We ran r2SCAN+rVV10//rev-vdW-DF2 on NH3 on the (111) surface of iridium precovered with 6.8 CN species per nm² (1.03 nm² cell) (remark: the same calculation in rev-vdW-DF2 missed its lab check on clean surfaces; the search may have missed a lower arrangement of the layer) and found that its energy of adsorption (negative = exothermic) is -2.27 eV and its shift in adsorption energy vs. the clean surface (positive if weaker) is -0.80 eV.

We ran r2SCAN+rVV10 on GeH4 adsorbed on bare β-Si3N4(0001) (coverage 0.67 per nm², intact) (remark: not checked against measurements; the surface is metastable, as it has a lower form; at best metastable, as a reacted form is lower in r2SCAN+rVV10) and found that its adsorption energy, defined as E(adsorbate/surface) − E(surface) − E(free adsorbate) is -0.99 eV.

We ran r2SCAN+rVV10 on Me2NH/Ru(10-10) (clean surface) (coverage 1.09 per nm², intact) (remark: this method missed its lab check) and found that its adsorption energy, defined as E(adsorbate/surface) − E(surface) − E(free adsorbate) is -1.80 eV.

When SiHCl3(ads) on clean Ti(0001) (coverage 0.84 per nm², intact) is calculated with vdW-DF2 (remark: the same calculation in r2SCAN+rVV10 missed its lab check; at best metastable, as a reacted form is lower in r2SCAN+rVV10), the adsorption energy, defined as E(adsorbate/surface) − E(surface) − E(free adsorbate) is -0.31 eV.

We ran optB88-vdW//rev-vdW-DF2 on Mo(N(CH3)2)4 adsorbed on Si-terminated tetragonal MoSi2(112) precovered with 4.8 CH3 per nm² (1.65 nm² cell) (remark: the same calculation in rev-vdW-DF2 missed its lab check on clean surfaces) and found that its energy of adsorption (negative = exothermic) is -1.02 eV.

We ran ωB97M-V//r2SCAN+rVV10 on Pt(MeCp)Me3 adsorbed on bare Si(100), with buckled dimers (p(2×2)) (coverage 0.85 per nm², intact) (remark: the same calculation in r2SCAN+rVV10 missed its lab check; partly dissociated, with a bond stretched by over 18%; at best metastable, as a reacted form is lower in r2SCAN+rVV10) and found that its adsorption energy, defined as E(adsorbate/surface) − E(surface) − E(free adsorbate) is -3.09 eV.

We ran ωB97M-V//r2SCAN+rVV10 on ZnEt2 adsorbed on bare α-Al2O3(1-102) (coverage 0.82 per nm², intact) (remark: not checked against measurements) and found that its adsorption energy, defined as E(adsorbate/surface) − E(surface) − E(free adsorbate) is -1.72 eV.

We ran optB88-vdW//rev-vdW-DF2 on MoOCl4 on the (321) surface of molybdenum precovered with 7.2 CH3 species per nm² (1.11 nm² cell) (remark: the same calculation in rev-vdW-DF2 missed its lab check on clean surfaces; the layer rearranges into a higher form than its reference, and a lower one may exist; the search may have missed a lower arrangement of the layer) and found that its energy of adsorption (negative = exothermic) is -3.03 eV.